1. hafnium dioxide (space group Pca2_1, orthorhombic), silicon–titanium complex (SiHf–TiHf), lowest-energy configuration for each charge state: DD-r2SCAN (remark: the supercell may bias an open shell's anisotropy; not checked against measurements) dΔE_f/dε for (001) in-plane biaxial strain (positive in tension), q = -1, εF = 0 at the VBM 34 meV/%, ∂E_form/∂ε for [100] uniaxial loading with free lateral relaxation, tensile strain positive, charge -1, Fermi energy at the VBM -68 meV/%